DFT results

We ran r²SCAN on r²SCAN+rVV10 geometries on a Ge atom (bonded to 4 H) of intact adsorbed GeH4 on bare, unpassivated (001) surface of the monoclinic polymorph of HfO2 (areal coverage of 0.95 per square nanometer) (remark: the surface is metastable, as it has a lower form; at best metastable, as a reacted form is lower) and found that its initial-state Bader charge of Ge (no core hole) is 1.33 e, its Ge Bader charge (core-hole state, incl. hole charge) is 1.37 e and its adsorbate Bader electron gain in the core-hole state (overstates charge transfer) is 0.16.

We ran PBEsol on HSE06 geometries on a regular C-C bond with added F (charge -1; 0.2 Å into the 4H-SiC from the interface at the Si face (0001) of 4H-SiC; nearest its centre are H at 0.7 Å, C at 0.9 Å and C at 1.7 Å) in a stack of SiO2 on the polar faces of 4H-SiC (model 4) (remark: atoms' shifts narrowly missed their lab check; one small model of the interface; the passivant doesn't stay bonded at the defect) and found that its defect-induced O 1s XPS binding energy shift in the initial-state approximation for the one atom of the lower-valued of 2 types located 3.5 Å from the center of the defect is -0.65 eV, its defect-induced initial-state O 1s binding-energy shift for one atom 3.5 Å from the defect center (higher-valued of 2 site types at that distance) is -0.49 eV, its defect-induced Si 2p BE shift in the initial-state approximation (one atom, 3.8 Å from the defect center) is -0.27 eV, its defect-induced O 1s BE shift in the initial-state approximation (one atom, 4.1 Å from the defect center) is -1.28 eV, its defect-induced O 1s BE shift in the initial-state approximation (one atom, 4.4 Å from the defect center) is -1.92 eV and its defect-induced Si 2p BE shift in the initial-state approximation (one atom, 4.4 Å from the defect center) is -1.06 eV.

We ran harmonic transition-state theory on RPBE//rev-vdW-DF2 on the decomposition step of surface-bound cyclic C(CH2)CCCHCH(O) to cyclic C(CH)CCCHCH(O) plus adsorbed H on Ir(100) and found that its log10(k_f/s⁻¹) at 200 °C is 3.6, its log10(k_f/s⁻¹) at 300 °C is 5.3, its log10(k_f/s⁻¹) at 400 °C is 6.5 and its lg(k_rev/s⁻¹) at 300 °C, site-normalised, unit coverages is 7.8.

When wurtzite Al0.67Sc0.33N co-doped with Ca (2.08% of cation sites) and Si (2.08% of cation sites) (zero stress, one Al30Sc16SiCaN48 SQS supercell, coherent switching path through the planar layered-hexagonal structure) is calculated with r²SCAN+rVV10, the transition-state volume per cation is 22.21 Å³, the lattice parameter ratio c/a of the transition-state structure is 1.293 and the calculated energy gap (at the transition state) is 2.14 eV.

We ran LDA on anatase TiO2 with 2 Ga for Ti and 1 Mo for Ti in 8 formula units (lowest arrangement found, stress-free, space group Cm, the ideal anatase cell's axes a ≤ b) (remark: the same calculation in r2SCAN+rVV10 missed its lab check) and found that its proportion of the ionic dielectric response along a arising from the soft phonon is 0.47.

We ran PBEsol on HSE06 geometries on In on the P site (In(P)) in zinc-blende indium(III) phosphide in F-43m (charge -1, spin 1/2, about Cs symmetry, nucleus: P with 4 In at 2.56 to 2.57 Å, 4.26 Å from the atom with the most spin, mean of 2 alike) and found that its net unpaired spin inside the atomic Voronoi polyhedron is 0.062 electrons.

When the recoil ejection of CuS from the surface of surface obtained by adding 1.5 S atoms per nm² to bare Cu(111) (kick along the outward normal to the group CuS as a whole with ligands that it shared with its neighbours, which has 9 Cu-Cu and 2 S-Cu bonds to the surface and whose Cu lies 1.60 Å below the highest atom, 0.66 nm² cell at 0 K) is calculated with r²SCAN molecular dynamics (remark: this method missed its lab check on differences between elements' cohesive energies; the threshold for a recoil of one of its atoms alone could be quite different), the recoil energy threshold is 8.75 eV and the ratio of threshold recoil energy to frozen-atom removal energy is 1.40.

We ran r²SCAN+rVV10 on a gain peak (mostly the O-H stretch of weakly hydrogen-bonded OH bonded to Ga) in the infrared difference spectrum (after less before, reacting groups only, field normal to the surface, 20 cm-1 line width) of the step H2O(g) → OH* + H* (at two bonded surface atoms (bare Ga and bare N)) on clean GaN(10-10) (1.3 nm² surface cell) (remark: the product may have lower forms) and found that its ν̃_harm is 3751 cm-1.